DFT results

HSE06 gives an interstitial H2 molecule in amorphous In-Ga-Zn oxide (In:Ga:Zn = 2:1:1) (remark: a learned potential made the glass; not checked against measurements) a standard deviation σ over sites neighbouring voids of the smallest single-jump energy barrier for H2 to form a metal–hydrogen bond and an OH group in the 0 charge state of 0.18 eV and a H2 migration barrier standard deviation (lowest single hop per site, over sites next to voids, defect charge 0) of 0.32 eV.

HISS predicts that an N vacancy near the interface of SiO2 on GaN(1-100) (3.4 Å into the GaN from interface 2, at a site bonded to 4 Ga) (remark: one site in one model; the same calculation in HSE06 missed its lab check) has an Et − Ev (+3/+1), GaN of 0.92 eV, an Et − Ev (+1/0), GaN of 3.46 eV and an Et − Ev (0/-1), GaN of 3.59 eV.

transition-state theory on r²SCAN+rVV10 predicts that the reaction C5H9O2* → C5H9O* + O* at a full inhibitor layer of pivalic acid (bound by tBuCOOH → C5H9O2* + ½ H2; 3.8 per nm²) on bare Ru(0001) (1.57 nm² cell) (remark: this method missed its lab check on layers' densities and losses) has a common logarithm of the preexponential factor (in s⁻¹) of the forward rate constant at 250 °C of 13.2 and a log10 of the forward reaction rate constant in s⁻¹, T = 250 °C of 4.8.

rev-vdW-DF2 on r²SCAN+rVV10 geometries predicts that the reaction Si-C + H2O → Si-OH + H-C of one molecule with one Si-C bond in amorphous SiOCN network in which 11% of the atoms are hydrogen (simulation cell Si40O40N18C10H14) (at a representative 1.88 Å Si–C bond, attacked Si coordinated by 2 O, 1 N and 1 C, leaving C by 2 H and 2 Si at 106°, 106° and 129° to the bond) (remark: the same calculation in r2SCAN+rVV10 missed its lab check on reaction energies; the glass is a bond-switching model) has an E(product) − E(empty glass) − E(free molecule) of 0.33 eV.

B2GP-PLYP-D3(BJ)//ωB97X-D3(BJ) predicts that the gas-phase dissociative ionization e⁻ + CO(OH)2 → HOCO2 + H⁺ + 2 e⁻ (parent molecule: carbonic acid) (remark: this method's mean absolute error is over its lab check's limit) has a thermodynamic threshold energy at 0 K of 18.30 eV.

HSE06 (partly with r²SCAN force constants) + T-matrix and Boltzmann transport predicts that a substitutional N dopant in silicon (BTE-RTA, T = 300 K, off-centre N with q = -1, n_def = 1 × 10^20 cm^-3, phonon–electron scattering omitted) (remark: the same calculation in r2SCAN missed its lab check on dopants that give free carriers; from a small supercell, whose images affect the defect strongly) has a vibrational frequency below which modes carry 50% of the phonon heat flux of 1.5 THz and a phonon mean free path at 50% cumulative thermal conductivity of 1600 nm.

scalar-relativistic CCSD(T) gives an isolated neutral Na–Ga atom pair (lowest state found, E(AB) − E(A) − E(B)) (remark: not checked against measurements) an E_int at R = 0.15 Å of 11354.8 eV, an E_int at R = 0.2 Å of 6527.7 eV, an E_int at R = 0.25 Å of 4172.8 eV, an E_int at R = 0.3 Å of 2734.2 eV, an E_int at R = 0.35 Å of 1848.6 eV and an E_int at R = 0.4 Å of 1291.4 eV.

ωB97M-V//ωB97X-D3(BJ) gives the product complex for the gas-phase protonolysis reaction RuF5 + N2H4 → Ru(NH2NH)F4 + HF (quartet state) (remark: not checked against measurements; spin-contaminated) an enthalpy relative to the separated reactants at 298 K of -211.1 kJ/mol.